crystal; theory; result
CH3C(CH)CH3 adsorbed on Mo/Si-terminated tetragonal MoSi2(110); rev-vdW-DF2; "nearest-neighbour C_ads–Si_surf distance 1.88 Å; nearest-neighbour C_ads–Mo_surf distance 2.27 Å; nearest-neighbour H_ads–Mo_surf distance 2.08 Å; longest C-C bond length in the adsorbate 1.53 Å"
cyclo-C(CH2CH3)CH2CH2CH2CH2 adsorbed on the Co/Si-terminated CoSi2(110) surface; rev-vdW-DF2; "nearest-neighbour C_ads–Si_surf distance 2.00 Å; longest C-C bond length in the adsorbate 1.56 Å"